First-principles data

We ran DFT (r2SCAN) on V2IrGa (Immm) and found that its resistivity–mean free path product along the worst axis is 35.8 ×10⁻¹⁶ Ω m².